Computed values

Crystal & System & Method & Result \\
\hline
transition state of the gas-phase protolysis Rh(EtCp)(chd) + PH3 → Rh(PH2)(chd) + EtCpH & singlet path; EtCpH: 1-ethylcyclopentadiene, chd: 1,3-cyclohexadiene & ωB97X-D3(BJ) & breaking rhodium–carbon bond distance 2.26 angstrom; Mayer bond order of the scissile rhodium–carbon bond 0.75; breaking hydrogen–phosphorus bond distance 1.71 angstrom; Mayer bond order of the scissile hydrogen–phosphorus bond 0.46; length of the developing rhodium–phosphorus bond 2.26 angstrom; MBO(Rh···P) for the bond being formed 0.84 \\
product complex for the gas-phase protonolysis reaction Rh(CH$_{2}$CHCH$_{2}$)$_{3}$ + CH$_{3}$CH$_{2}$OH → Rh(CH$_{2}$CHCH$_{2}$)$_{2}$(CH$_{3}$CH$_{2}$O) + CH$_{3}$CHCH$_{2}$ & 2S+1 = 1 & ωB97X-D3(BJ) & distance between the Rh and C atoms whose bond is broken in the reaction 2.27 angstrom; MBO(Rh–C) for the bond broken during the reaction 0.94; distance between the H and O atoms whose bond is broken in the reaction 2.37 angstrom; MBO(H–O) for the bond broken during the reaction 0.00; Rh–O distance (bond formed in the reaction) 2.04 angstrom; Mayer bond order (MBO) of the Rh–O bond created during the reaction 0.60 \\
intermediate of the gas-phase ligand exchange Rh(EtCp)(cod) + Al(CH3)3 → Rh(CH3)(cod) + Al(EtCp)(CH3)2 & singlet, with both the old and the new bonds; cod: 1,5-cyclooctadiene & ωB97X-D3(BJ) & distance between the Rh and C atoms whose bond is broken in the reaction 2.30 angstrom; MBO(Rh–C) for the bond broken during the reaction 0.71; distance between the Al and C atoms whose bond is broken in the reaction 2.15 angstrom; MBO(Al–C) for the bond broken during the reaction 0.51; Rh–C distance (bond formed in the reaction) 2.18 angstrom; Mayer bond order (MBO) of the Rh–C bond created during the reaction 0.61 \\
transition state of the gas-phase protolysis RhCp(CO)2 + HBr → RhBr(CO)2 + CpH & reaction path with spin multiplicity 1 & ωB97X-D3(BJ) & breaking rhodium–carbon bond distance 2.25 angstrom; Mayer bond order of the scissile rhodium–carbon bond 1.64; breaking hydrogen–bromine bond distance 1.84 angstrom; Mayer bond order of the scissile hydrogen–bromine bond 0.44; length of the developing rhodium–bromine bond 3.34 angstrom; MBO(Rh···Br) for the bond being formed 0.17 \\
transition state of the gas-phase silylation Rh(EtCp)(cod) + SiH4 → Rh(SiH3)(cod) + EtCpH & singlet path, step 2 of 2; EtCpH: 1-ethylcyclopentadiene, cod: 1,5-cyclooctadiene & ωB97X-D3(BJ) & distance between the Rh and C atoms whose bond is broken in the reaction 2.26 angstrom; MBO(Rh–C) for the bond broken during the reaction 0.96; distance between the H and Si atoms whose bond is broken in the reaction 2.57 angstrom; MBO(H–Si) for the bond broken during the reaction 0.04; Rh–Si distance (bond formed in the reaction) 2.27 angstrom; Mayer bond order (MBO) of the Rh–Si bond created during the reaction 0.99 \\
gas-phase protolysis Rh(MeCp)(chd) + HBr → Rh(chd)Br + MeCpH & MeCpH: 1-methylcyclopentadiene, chd: 1,3-cyclohexadiene & ωB97X-D3(BJ) & Rh–C bond distance (reacting bond, first reactant) 2.20 angstrom; first-reactant Mayer bond order for the Rh–C bond that undergoes reaction 1.85; Hirshfeld charge of Rh in the first reactant 0.33 e; second reactant's reacting H–Br bond length 1.42 angstrom; H–Br Mayer bond order in the second reactant (reacting bond) 0.99 \\